First-principles data

Boltzmann transport at a constant relaxation time (r2SCAN's bands fitted to HSE06's, with spin-orbit coupling) predicts that CdAlSbTe in #160 (temperature: 900, bands: hse06, doping: 20) has an n-type Seebeck coefficient S (CRTA, n = 10²⁰ cm⁻³, T = 900 K) of -186 μV/K, an n-type conductivity mass at 900 K and a doping level of 10²⁰ cm⁻³ of 0.23 m0, an n-type N_v*K* at 900 K and a carrier density of 10²⁰ cm⁻³ of 4.2, a power factor S²σ at optimal electron doping at 900 K for a relaxation time of 10 fs of 73.8 μW/(cm K²), a peak thermoelectric power factor (PF) for electrons along the most favorable axis at 900 K with a constant relaxation time of 10 fs of 93.0 μW/(cm K²) and an n-type PF_best/PF_worst at 900 K and the optimal doping for the best axis of 2.6.
Boltzmann transport at a constant relaxation time (r2SCAN's bands fitted to HSE06's, with spin-orbit coupling) predicts that orthorhombic Sr2Si in Pnma (temperature: 900, bands: hse06, doping: 20) has an n-type Seebeck coefficient S (CRTA, n = 10²⁰ cm⁻³, T = 900 K) of -174 μV/K, an n-type conductivity mass at 900 K and a doping level of 10²⁰ cm⁻³ of 0.46 m0, an n-type N_v*K* at 900 K and a carrier density of 10²⁰ cm⁻³ of 1.3, a power factor S²σ at optimal electron doping at 900 K for a relaxation time of 10 fs of 39.9 μW/(cm K²), a peak thermoelectric power factor (PF) for electrons along the most favorable axis at 900 K with a constant relaxation time of 10 fs of 46.2 μW/(cm K²) and an n-type PF_best/PF_worst at 900 K and the optimal doping for the best axis of 1.3.